First-principles data

Within LAK ΔSCF on r2SCAN geometries, the metal atom (of those within 4 Å) whose 1s level changes most at interstitial H (charge +1) in a-InGaO (In:Ga = 1:2) (remark: not checked against measurements; a learned potential made the glass; some sites include a lasting rearrangement of the glass) is found to have a 1σ scatter in ΔE_B(Ga 2p) over 21 sites where the atom is Ga of 0.22 eV. Within LAK ΔSCF on r2SCAN geometries, the nearest metal to an H on metal at an O vacancy holding one H (charge -1; with two electrons trapped on metals) in a-GaZnO (Ga:Zn = 5:1) (remark: not checked against measurements; a learned potential made the glass; some sites include a lasting rearrangement of the glass) is found to have a 1σ scatter in ΔE_B(Ga 2p) over 21 sites where the atom is Ga of 0.27 eV. Within LAK ΔSCF on r2SCAN geometries, the nearest metal to an H on metal at an O vacancy holding one H (charge +1) in amorphous In-Ga-Zn-O (In:Ga:Zn = 4:1:1) (remark: not checked against measurements; a learned potential made the glass) is found to have a 1σ scatter in ΔE_B(Ga 2p) over 6 sites where the atom is Ga of 0.22 eV.